formula	space group	functional	density of states within about 0.4 eV of the Fermi energy [states/eV per atom]
monoclinic TaZr$_{5}$N$_{6}$	Pm, monoclinic	HSEsol	0.248